compound	symmetry	theory	remark	energy of mixing from Pd2Cu7Sn3 and Pd2Cu7Al3 in the Imm2 structure [meV/atom]
Al1 Cu7 Pd2 Sn2	No. 44	HSE06	doubtful: it includes the strain energy of another functional's geometry	6.032